compound; symmetry; theory; result
Au2Gd5Sb; I4/mcm; r2SCAN meta-GGA; N(EF) including spin-orbit coupling 0.93 per eV per atom
Zr3Te; P42/n; r2SCAN meta-GGA; N(EF) including spin-orbit coupling 0.75 per eV per atom
Cu3Pt2Pd; P4/mmm; r2SCAN meta-GGA; N(EF) including spin-orbit coupling 0.68 per eV per atom
Lu2EuPo4; P2/m; r²SCAN+rVV10; N(EF) including spin-orbit coupling 0.10 per eV per atom
SnTi3H; Pm-3m; r2SCAN meta-GGA; N(EF) including spin-orbit coupling 0.92 per eV per atom
NiPt6Cu; P4/mmm; r2SCAN meta-GGA; "N(EF) including spin-orbit coupling 0.82 per eV per atom; cohesive energy with SOC 5.02 eV/atom"
Rb3InNp3S8; R-3m; r²SCAN+rVV10; N(EF) including spin-orbit coupling 0.20 per eV per atom
Np4LaO12; C2/m; r2SCAN meta-GGA; N(EF) including spin-orbit coupling 0.12 per eV per atom
ZnPd2Hf; P4/mmm; r2SCAN meta-GGA; N(EF) including spin-orbit coupling 0.55 per eV per atom
Ba4SbTe2; I41/amd; r²SCAN+rVV10; N(EF) including spin-orbit coupling 0.25 per eV per atom
AuNiO2; R-3m; r²SCAN+U; N(EF) including spin-orbit coupling 0.57 per eV per atom
Mg2UBa2As4; C2/m; r²SCAN+rVV10; N(EF) including spin-orbit coupling 0.24 per eV per atom
SnGaY4O; Cmcm; r2SCAN meta-GGA; N(EF) including spin-orbit coupling 0.63 per eV per atom
Ca2RhSn6; Amm2; r2SCAN meta-GGA; N(EF) including spin-orbit coupling 0.51 per eV per atom
IrSr; P63/mmc; r²SCAN+rVV10; N(EF) including spin-orbit coupling 0.76 per eV per atom
CuIrTi2; Cmcm; r2SCAN meta-GGA; "N(EF) including spin-orbit coupling 0.55 per eV per atom; cohesive energy with SOC 5.47 eV/atom"
V2Ta4Si5; Ibam; r2SCAN meta-GGA; "N(EF) including spin-orbit coupling 0.53 per eV per atom; cohesive energy with SOC 6.30 eV/atom"
Au3Pt; C2/m; r2SCAN meta-GGA; N(EF) including spin-orbit coupling 0.40 per eV per atom
RhTi4Hf; C2/m; r2SCAN meta-GGA; "N(EF) including spin-orbit coupling 0.81 per eV per atom; cohesive energy with SOC 5.29 eV/atom"
ScCu4Te4; I-42m; r2SCAN meta-GGA; N(EF) including spin-orbit coupling 0.46 per eV per atom
Bi2Pd2Sr; P21/m; r²SCAN+rVV10; N(EF) including spin-orbit coupling 0.44 per eV per atom
La4SbSeS2; P2/m; r²SCAN+rVV10; N(EF) including spin-orbit coupling 0.44 per eV per atom
CuPdIrZr; Pmmm; r2SCAN meta-GGA; N(EF) including spin-orbit coupling 0.20 per eV per atom
PdCu3Au2; Cmmm; r2SCAN meta-GGA; N(EF) including spin-orbit coupling 0.26 per eV per atom
Zn2IrNi; P4/mmm; r2SCAN meta-GGA; "N(EF) including spin-orbit coupling 0.30 per eV per atom; cohesive energy with SOC 3.72 eV/atom"
MgPt5Ge; P4/mmm; r2SCAN meta-GGA; N(EF) including spin-orbit coupling 0.62 per eV per atom
FeHf4S8; C2/m; r2SCAN meta-GGA; "N(EF) including spin-orbit coupling 0.31 per eV per atom; cohesive energy with SOC 5.61 eV/atom"
Pu4Sb2AsN2; C2/m; r2SCAN meta-GGA; N(EF) including spin-orbit coupling 0.82 per eV per atom
Os2GdCP; Cmcm; r2SCAN meta-GGA; N(EF) including spin-orbit coupling 0.34 per eV per atom
BiCu2RuO6; C2/c; r2SCAN meta-GGA; N(EF) including spin-orbit coupling 0.07 per eV per atom
GaPdSb; F-43m; r2SCAN meta-GGA; N(EF) including spin-orbit coupling 0.33 per eV per atom
Bi3SbSe3; P21/m; r²SCAN+rVV10; N(EF) including spin-orbit coupling 0.01 per eV per atom